Simulation summary

* α-cristobalite SiO$_2$(101) slab bearing 4.9 single silanols (≡Si-OH) per square nanometer of surface, band of the Si-O stretch of OH bonded to Si (mixed with the motion of the slab's own bonds; the higher in wavenumber of 2 such; 2 modes per cell) at the reacting site after the step O-SiMe3* + SiCl4 → O-SiCl3* + SiMe3Cl (earlier: SiMe3(NMe2) binds at O-H and loses NMe2 as HNMe2), cell area 1.6 nm²: r²SCAN+rVV10 (remark: not checked against measurements; the product may have lower forms) out-of-plane IR intensity per cell 20 km/mol
* an extra Cr atom in hydrogenated amorphous silicon carbonitride (SiCN:H) with 39% H, charge 0, mean over cells: PBEsol on r²SCAN geometries (remark: not checked against measurements; the glass is a bond-switching model; a lower path may be missing; a saddle is unconfirmed) energy barrier to migrate 10 Å from the most stable site 2.46 eV
* monoclinic HfO$_2$, vacancy-vacancy pair (V$_{Hf}$–V$_{O}$), O site with 3 Hf ligands, mean bond length 2.08 Å, net spin moment 2 μB when the charge is +2 and 1 μB when it is +1: HISS + one-dimensional multiphonon theory with HSE06 coupling (remark: the host also self-traps holes; such values missed their lab check badly, and real capture can be far faster) direct non-radiative multiphonon capture cross-section for holes at room temperature, defect initially in charge state +1 2.2e-17 cm²
* β-Ga2O3 in C2/m, Zn on Ga's site next to a vacancy of O, charge +1, on the O site with 3 Ga at 1.84 to 1.94 Å and the Ga site with 4 O at 1.84 to 1.87 Å: r2SCAN (remark: such values missed their lab check) initial-state O 1s core-level shift ΔE$_B$ with respect to the perfect crystal for the atom at 2.1 Å from the defect centre -0.05 eV, initial-state O 1s core-level shift ΔE$_B$ with respect to the perfect crystal for the atom at 2.2 Å from the defect centre -0.05 eV, initial-state O 1s core-level shift ΔE$_B$ with respect to the perfect crystal for the atom at 2.4 Å from the defect centre 0.03 eV, O 1s ΔBE (initial state, defective minus perfect crystal, 2-atom average at 3.1 Å from the defect center) 0.65 eV, initial-state O 1s core-level shift ΔE$_B$ with respect to the perfect crystal for the atom at 3.3 Å from the defect centre 0.42 eV, initial-state O 1s core-level shift ΔE$_B$ with respect to the perfect crystal for the atom at 3.6 Å from the defect centre 0.92 eV
* Si–Si bond oxidation by H$_2$O$_2$ in the presence of HF in water (SiHF$_2$-SiH$_3$ cluster model of Si), multi-step oxidation pathway, 3 extra explicit waters, 1 mol L⁻¹ pre-associated etchant: ωB97M-V/C-PCM//B3LYP-D4 (remark: this method missed its lab check) Δ‡G at 25 °C (greatest increase from the reactants or any preceding local minimum) 68.9 kJ/mol, common logarithm of the transition-state theory (TST) rate per bond per second with 1 molar pre-associated etchant at 25 °C 0.7
* MgAl$_2$O$_4$ glass, one He atom, at one cell's bottleneck, in a ring of 2 Al, 2 Mg and 4 O atoms, centred 1.87 Å from the nearest atom of the undisturbed glass, closest contact He to Al 2.05 Å: r²SCAN on r²SCAN+rVV10 geometries (remark: not checked against measurements; a learned potential made the glass) permeation energy barrier ΔE$_{perm}$ (top of the easiest pathway through the glass, with the free gas as zero) 1.29 eV, migration barrier from the lowest-energy site to the highest saddle point on the most favorable path through the glass 1.18 eV
* α-AlF3(01-12) at its sixfold site, reaction Al(HCOO)* + F* + HCOOH(g) → Al(HCOO)2* + HF(g) at a top Al atom (originally bonded to 6 F), 1.92 nm² cell: rev-vdW-DF2//r²SCAN+rVV10 (remark: not checked against measurements; a state may be metastable) ΔE of ligand uptake -0.10 eV
* Pt in Fm-3m, A step (close-packed, with a square microfacet) on the (111) surface, 10-fold coordinated Pt atom (neighbors within 3.32 Å) on the stepped (223) surface with 11.2 Å wide terraces and unreconstructed single-layer steps: PBEsol z − z$_{bulk}$ (z along the outward normal of the vicinal surface) 0.18 Å, average change from bulk in the lengths of bonds to neighboring atoms 0.9 %, centre of the occupied d band (ε$_d$ − E$_F$) -2.78 eV